Computed values

compound & symmetry & case & functional & remark & result \\
\hline
trinickel silicide & Pm-3m & migration of the nitrogen interstitial, under 1 bar each of NH3 and H2, as if the solution stayed dilute and no compound formed & r2SCAN+rVV10 + harmonic transition-state theory on rescaled r2SCAN geometries and vibrations & not checked against measurements; reaching this path from the most stable site may cost more & log10 permeability in atoms/(m·s) at 100 °C -27.3; log10 permeability in atoms/(m·s) at 400 °C -4.5; log10 permeability in atoms/(m·s) at 800 °C 6.2 \\
post-reaction complex of the ligand exchange InF3 + Al(CH3)3 → In(CH3)F2 + Al(CH3)2F in the gas phase & - & singlet & ωB97X-D3(BJ) & - & In-F internuclear distance for the bond broken in going from reactants to products 2.14 Å; Mayer bond order of the In–F bond broken in the reaction 0.32; Al-C internuclear distance for the bond broken in going from reactants to products 4.46 Å; Mayer bond order of the Al–C bond broken in the reaction 0.00; r(In–C) for the bond made in the reaction 2.10 Å; indium-carbon bond order from Mayer analysis for the bond that the reaction forms 1.13 \\
germanium-doped ZrO2, monoclinic P21/c polymorph, 6.25% cation-site doping & - & clamped to the polar phase's (001) plane at +2% biaxial strain, in its own lowest orientation, one quasi-random Zr30Ge2O64 cell & r2SCAN+rVV10 & - & ρ 5.772 g/cm³; effective polar phonon frequency ω_eff 340 cm⁻¹ \\
InMe3 adsorbed on amorphous SiO2 with 4.1 OH per nm² & - & coverage 0.69 per nm², intact & r2SCAN+rVV10 & one small patch, and a learned potential made the glass; the surface is metastable, as it has a lower form & shortest bond length between an In atom of the adsorbate and an O atom of the surface 2.48 Å; largest change in In-C bond length on adsorption 0.016 Å \\
Al3 Ni1 Y1 & Pnma & r2SCAN structure, axes b < a < c & PBEsol + Boltzmann transport with a constant mean free path & the same calculation in r2SCAN missed its lab check; so anisotropic that a polycrystal's value can lie far from the mean & 295 K Hall concentration (unsigned, from the mean Hall coefficient) 2.42 ×10²² cm⁻³; μH(295 K) per nm of mean free path 1.37 cm²/(V s) \\
vacancy-compensated Ca-doped Pca2₁ Hf0.5Zr0.5O2, Ca on 3.12% of cation sites and vacancies on 1.56% of O sites & - & (001) film at -2% biaxial strain, one quasi-random Zr16Hf15CaO63 cell & r2SCAN+rVV10 & - & mean net Bader charge of Ca 1.57 e; mean net Bader charge of Hf 2.72 e; mean net Bader charge of Zr 2.68 e; mean net Bader charge of O -1.35 e \\
dissociation C5H9NO4 ⇌ C5H8NO4⁻ + H⁺ in water & - & ligand, in any protonation state: L-glutamate & LC-ωPBE-D3(BJ)/SMD//B3LYP-D4 with no outer waters and a literature proton hydration energy & the same calculation in ωB97M-V/SMD missed its lab check; the method's mean absolute error on like measurements is 3.8 log units & pKa (25 °C) 6.1 \\
clean (111) surface of copper & - & MoO2Cl2 adsorbed on a full inhibitor layer of 3-hexyne (bound by hexyne → C6H9* + ½ H2; 2.7 per nm²), less one molecule per cell,, 1.48 nm² cell & transition-state theory on optB88-vdW//r2SCAN+rVV10 & not checked against measurements; with estimated vibrations & Arrhenius desorption activation energy of the intact molecule at 400 °C 1.26 eV; decadic logarithm of the molecular desorption rate constant in s⁻¹ at 250 °C 5.2; decadic logarithm of the molecular desorption rate constant in s⁻¹ at 400 °C 8.0; decadic logarithm of the molecular desorption rate constant in s⁻¹ at 550 °C 9.7 \\
F-43m InP containing 3.1×10²⁰ cm⁻³ of Si_P defects (1.56% of P sites) & - & periodic array of neutral dopants, at the undoped r2SCAN+rVV10 lattice, no spin-orbit coupling & LAK on r2SCAN geometries & the same calculation in HSE06 missed its lab check; the mass is rough, as the band is strongly mixed & optical (conductivity) effective mass of holes 0.619 m_e; unscreened Drude plasma energy 0.826 eV \\
one Sn atom on free-standing graphene with a six-atom hole (one ring) whose 6 rim atoms are replaced by N & - & where it lands & r2SCAN+rVV10 & - & Sn Bader charge 1.16 e; Hirshfeld-partitioned spin magnetization on Sn 0.00 μ_B; total magnetisation 0 μ_B; shortest tin–nitrogen distance 2.30 Å \\
4H-carborundum & - & copper incorporated on the silicon sublattice, 4H polytype, charge +1, spin 1, on the hexagonal site of Si, about C1 symmetry, nucleus: C with 3 Si at 1.88 to 1.90 Å and 1 Cu at 2.02 Å, 3.27 Å from the atom with the most spin & hybrid DFT (HSE06) & - & ¹³C Fermi contact term a 4.95 MHz; axial component b of the carbon-13 hyperfine tensor (A∥ = a + 2b) 3.24 MHz; Voronoi spin population of the atom 0.057 electrons; atomic s spin population ρs (PAW sphere) 0.002 electrons; site-projected net spin of p character (PAW sphere) 0.031 electrons \\
low-density amorphous InGaZnO4 (5.24 g/cm³) & - & Zn atom (bonded to 5 O; 2.83 Å from the defect) at interstitial H (charge +1; as a hydroxyl; nearest metals In at 2.6 Å, Zn at 2.6 Å, Ga at 2.7 Å, In at 2.8 Å and Zn at 2.8 Å) & HSE06 on r2SCAN geometries & such values missed their lab check; a learned potential made the glass & C_Q(⁶⁷Zn) 22.5 MHz \\
thermal ALD of Ru on Ru(0001) from Ru(tmm)(CO)3, then NH3 & - & doses: 10 Pa for 2 s then 100 Pa for 10 s, with 5 s purges, tmm: trimethylenemethane & a mean-field microkinetic model on rev-vdW-DF2 (worse than guessing on published processes) & this model missed its lab check; the model has no sink for the precursor's carbon, so any that stays limits growth; self-limited growth, with solid C favoured; the precursor alone deposits more if its residues can form a compound; growth that counts as self-limited may still rise with the dose & net growth per cycle (GPC) of Ru at 400 °C 4.2 atoms/nm² \\
gas-phase dissociation Se(NH2)(NEtMe) → Se(NEtMe) + NH2 & - & - & CCSD(T)//ωB97X-D3(BJ) & not checked against measurements & BDE at 0 K 2.23 eV \\
amorphous In-Ga-O with In:Ga = 1:2 & - & H atom (neighbours Ga at 2.11 Å (which has 4 O); nearest O at 2.28 and 2.28 Å) with the most spin in its sphere at interstitial H (charge 0; as H on metal; nearest metals Ga at 2.1 Å, Ga at 2.5 Å, In at 2.5 Å, Ga at 2.6 Å and Ga at 3.1 Å) & DFT (r2SCAN) & a learned potential made the glass; this form is never the stable one in HSE06 & s contribution to the local spin moment in the PAW sphere 0.324 electrons \\
gas-phase reaction Nb(NtBu)(NEt2)3 + SiH4 → Nb(NtBu)H(NEt2)2 + SiH3(NEt2) & - & - & ωB97M(2)//ωB97M-V & not checked against measurements; the saddle lies below the separated products; a lower saddle may have been missed & apparent enthalpy barrier of the single step at 298 K, relative to infinitely separated reactants 48.8 kJ mol⁻¹ \\
CCHCHCHCHC on Ir(111) & - & - & rev-vdW-DF2 & this method missed its lab check & ΔE_form (ref. CH4(g) and H2(g)) 5.30 eV \\
attack of the F⁻ ion on Si(SiH3)3–Br (a cluster mimicking halogen-etched silicon) with Si–Br bond cleavage under aqueous conditions & - & 3 further explicit waters, etchant at 1 mol/L, associative path & LC-ωPBE-D3(BJ)/SMD//B3LYP-D4 & this method missed its lab check; no saddle was found, so a constrained structure stands in for it; in ωB97M-V/SMD it lies below a neighboring minimum, so is no barrier from that side & free energy of the Si–F bond-forming transition state TS1 relative to the isolated reactants at 25 °C 38.6 kJ mol⁻¹ \\
C2H4* + O* → CH2CH* + OH* on Ni(111) & - & - & rev-vdW-DF2 & - & C-H bond length in the transition state (breaking bond) 1.44 Å; H···O distance in the TS geometry (bond making) 1.26 Å; ν‡ (magnitude of the imaginary frequency, fixed slab) 1580 cm⁻¹; net adsorbate charge at the transition state from Bader analysis -0.99 e; ΔE_ZPE‡ for the forward reaction -0.15 eV \\
the aqueous equilibrium [WO2(O2)(OH)]⁻ ⇌ [WO3(O2)]²⁻ + H⁺ & - & ligand, in any protonation state: peroxide & ωB97M-V/SMD//B3LYP-D4 with 12 explicit outer waters plus a DLPNO-CCSD(T) correction found without them & the same calculation in ωB97M-V/SMD missed its lab check; the method's mean absolute error on like measurements is 1.9 log units & pKa (25 °C) 5.8 \\
CH3(ads) on NiAl(110), mixed Al–Ni termination & - & 0.94 nm² cell & rev-vdW-DF2 & a forced packing, past saturation & work function at a coverage of 11.7 per nm² 4.25 eV; mean atoms-in-molecules (Bader) net charge per adsorbate at 11.7 per square nanometre -0.60 e \\
gas-phase reaction Li(Me-amd) → Li + Me-amd & - & Me-amd: N,N'-dimethylacetamidinato & PBE0-D3(BJ) & not checked against measurements & DH_298 (bond dissociation enthalpy) 348.4 kJ mol⁻¹; ΔrS(298 K, 1 bar) 127 J/(mol K) \\
bare CoSi2(111), ending in a Si-Co-Si trilayer & - & surface Co atom (bonded to 6 Si, and to C of the adsorbate; 0.5 Å below the adsorbate-free surface's top heavy atom) beside reacted CF2 (split into CF (on Co and Si) and F (on Si)), coverage 0.91 per nm² & RPBE ΔSCF on r2SCAN+rVV10 geometries & its lab check passed, but had no case like this; other products may be lower & Co 2p3/2 binding energy shift relative to the substrate peak -0.29 eV \\
RuO4 on the TiN(111) surface with a full monolayer of O substituting for the next N layer & - & coverage 1.08 per nm², intact & vdW-DF2 & an idealized termination; a bond of the surface opens & shortest bond length between an O atom of the adsorbate and an Ti atom of the surface 1.76 Å \\
gas-phase dissociative ionization e⁻ + SiH3Ph → SiH2Ph + H⁺ + 2 e⁻ & - & - & B2GP-PLYP-D3(BJ)//ωB97X-D3(BJ) & not checked against measurements & Eth (thermochemical, 0 K) 17.35 eV \\
gaseous SbH & - & name: antimony monohydride & binary-encounter-Bethe (BEB) theory on Hartree-Fock orbitals with an ωB97M-V threshold & not checked against measurements & total electron-impact ionization cross section at 70 eV 5.58 Å²; total electron-impact ionization cross section at 100 eV 4.94 Å²; total electron-impact ionization cross section at 200 eV 3.44 Å²; total electron-impact ionization cross section at 500 eV 1.83 Å²; total electron-impact ionization cross section at 1000 eV 1.06 Å² \\
polar orthorhombic (Pca21) HfO2 with uncompensated vacancies on 1.56% of the O sites & - & (111) film at +2% biaxial strain, Hf32O63 cell & DFT (PBEsol) & not checked against measurements & computed VBM–CBM gap (counting any defect levels) 1.63 eV \\
an O vacancy in amorphous In-Ga-Zn oxide (In:Ga:Zn = 2:3:1) & - & 174-atom sample no. 8 & r2SCAN + transition-state theory & a learned potential made the glass; not checked against measurements; corrected for the glass's own relaxation & base-10 logarithm of the defect diffusivity in cm²/s at 100 °C, Fermi energy at the conduction band edge, with trapping at charge 0 -17.7; base-10 logarithm of the defect diffusivity in cm²/s at 200 °C, Fermi energy at the conduction band edge, with trapping at charge 0 -14.4; base-10 logarithm of the defect diffusivity in cm²/s at 300 °C, Fermi energy at the conduction band edge, with trapping at charge 0 -12.3; base-10 logarithm of the defect diffusivity in cm²/s at 400 °C, Fermi energy at the conduction band edge, with trapping at charge 0 -10.8 \\
single germanium vacancy near the boundary between SiO2 and (001) Si0.75Ge0.25 pseudomorphically strained to silicon & - & 6.3 Å into the Si0.75Ge0.25 from interface 1, at a site bonded to 1 Ge + 3 Si & TASK & one site in one model; one charge is only metastable; a nearby site is lower; a lower state of another sort isn't counted; the same calculation in HSE06 missed its lab check & (+1/0) charge transition level above the VBM of Si0.75Ge0.25 -0.24 eV \\
reaction Pt(CH2)(CH3)2(Cp)* → Pt(CH3)2(Cp)* + CH2* on Si-terminated PtSi(011) (axes b < a < c) & - & - & rev-vdW-DF2 & this method puts whole depositions too far uphill & surface reaction energy ΔE, each adsorbate in its own cell 0.08 eV \\
HCN adsorbed on the Al/Sc termination of Al3Sc(111) & - & - & optB88-vdW//rev-vdW-DF2 & the same calculation in rev-vdW-DF2 missed its lab check & binding energy to the surface (negative if bound) -1.80 eV; formation energy w.r.t. CH4(g) + NH3(g) + H2(g) 1.29 eV \\
Si-terminated tetragonal MoSi2(112) surface with one Si atom at 2.5 Å depth replaced by Ni & - & - & RPBE on rescaled rev-vdW-DF2 geometries & the same calculation in rev-vdW-DF2 missed its lab check on pure metals & Ni-for-Si replacement energy (reference states: ferromagnetic solid for Ni, elemental solid for Si) 1.15 eV; ΔE_seg (this site minus the equivalent site at 4.4 Å depth) -0.56 eV \\